Simulation summary

Within HSE06, HgAs2O6 (P-31m) is found to have a calculated lowest direct bandgap of 3.54 eV, a ρ of 7.19 g/cc and a signed distance to the hull of all other phases (positive above) of -42 meV per atom.

Within r²SCAN, Mn2NiRb2O6 (C2/m) (remark: the magnetic order is undecided) is found to have a largest local moment of 2.59 μB, a μ_0M_s of 0.32 T and an energy of the lowest non-ferromagnetic order relative to the ferromagnetic state of -36.5 meV per magnetic atom.

Within PBE, NiSc2B6 (P4/mbm) is found to have a volume of 10 Å3/atom.

AgNiHF6 (P-1) was studied in r2SCAN+U, where its volume equals 12 Å3/atom.

Within r²SCAN, K2O3(ClO4) (Pmn21) is found to have a volume of 17 Å3/atom.

Cs3NiO6 (P-1) was studied in r2SCAN+U, where its calculated lowest direct bandgap equals 0.76 eV.

Within r²SCAN, potassium azide (C2/m) is found to have a ρ of 2.02 g/cc and an energy of cohesion of 3.97 eV/atom. As measured, KN3 (I4/mcm) has a density of 2.04 g/cm³ (293 K).

Within PBE, CsSiF5 (Cmc2_1) is found to have a ρ of 3.21 g/cc, a signed distance to the hull of all other phases (positive above) of 17 meV per atom and an energy of cohesion of 4.72 eV/atom.